DFT results

## VWGe2Si2 (Amm2)
PET-OMat-S (machine-learned potential) results
shear modulus (Hill average): 124.5 GPa
Young's modulus (Hill average): 298.7 GPa
Poisson's ratio (Hill average): 0.200
longitudinal speed of sound in a polycrystal: 6.258 km/s
transverse speed of sound in a polycrystal: 3.833 km/s
elastic Debye temperature: 519.6 K

## CdPbSe2 (P4/mmm)
PET-OMat-S (machine-learned potential) results
shear modulus (Hill average): 25.13 GPa
Young's modulus (Hill average): 64.19 GPa
elastic constant C11: 80.37 GPa
elastic constant C12: 45.86 GPa
elastic constant C13: 18.09 GPa
elastic constant C33: 107.4 GPa

## SrMg2Al2 (Cm)
PET-OMat-S (machine-learned potential) results
shear modulus (Hill average): 19.53 GPa
Young's modulus (Hill average): 49.64 GPa

## BaGaBO3F2 (P-62c)
PBEsol results
shear modulus (Hill average): 39.97 GPa
Young's modulus (Hill average): 101.8 GPa
elastic constant C11: 161.3 GPa
elastic constant C12: 77.26 GPa
elastic constant C13: 39.51 GPa

## RuMn2Pd (P4/mmm)
PET-OMat-S (machine-learned potential) results
remark: doubtful: it relaxed to a cell whose proportions differ from the given one's by over 8%
shear modulus (Hill average): 56.09 GPa
Young's modulus (Hill average): 150.1 GPa
elastic constant C11: 200.9 GPa
elastic constant C12: 146.5 GPa
elastic constant C13: 129.7 GPa
elastic constant C33: 185.1 GPa

## Zr2PtZn (P4mm)
MACE-MPA-0 (machine-learned potential) results
shear modulus (Hill average): 38.84 GPa
Young's modulus (Hill average): 105.7 GPa
elastic constant C11: 164.6 GPa
elastic constant C12: 105.7 GPa
elastic constant C13: 112.9 GPa
elastic constant C33: 142.5 GPa

## RuAgCuIn (Pmmm)
SevenNet-0 (machine-learned potential) results
shear modulus (Hill average): 32.92 GPa
Young's modulus (Hill average): 91.01 GPa
Poisson's ratio (Hill average): 0.382
longitudinal speed of sound in a polycrystal: 4.187 km/s
transverse speed of sound in a polycrystal: 1.828 km/s
elastic Debye temperature: 242.3 K

## Ti3Ru5 (Im-3m)
SevenNet-l3i5 (machine-learned potential) results
shear modulus (Hill average): 67.84 GPa
Young's modulus (Hill average): 186.7 GPa
elastic constant C11: 336.1 GPa
elastic constant C12: 207.4 GPa
elastic constant C44: 70.26 GPa
Poisson's ratio (Hill average): 0.376

## ZrTaSi2 (Pmm2)
PET-OMAD-S (machine-learned potential) results
remark: doubtful: it relaxed to a cell whose proportions differ from the given one's by over 8%
shear modulus (Hill average): 67.13 GPa
Young's modulus (Hill average): 174.0 GPa
Poisson's ratio (Hill average): 0.296
longitudinal speed of sound in a polycrystal: 5.348 km/s
transverse speed of sound in a polycrystal: 2.878 km/s
elastic Debye temperature: 373.4 K

## CoPtNi6 (P4/mmm)
PET-OMat-S (machine-learned potential) results
shear modulus (Hill average): 90.62 GPa
Young's modulus (Hill average): 236.6 GPa
elastic constant C11: 277.4 GPa
elastic constant C12: 163.8 GPa
elastic constant C13: 166.0 GPa
elastic constant C33: 279.0 GPa

## beta-Bi2Pd
PBEsol results
shear modulus (Hill average): 19.86 GPa
Young's modulus (Hill average): 54.23 GPa
elastic constant C11: 107.5 GPa
elastic constant C12: 62.52 GPa
elastic constant C13: 49.32 GPa
elastic constant C33: 78.59 GPa

## Y2Au2MgSn (P3m1)
PET-OMat-S (machine-learned potential) results
shear modulus (Hill average): 21.82 GPa
Young's modulus (Hill average): 58.81 GPa
elastic constant C11: 101.5 GPa
elastic constant C12: 77.35 GPa
elastic constant C13: 43.76 GPa
elastic constant C33: 72.27 GPa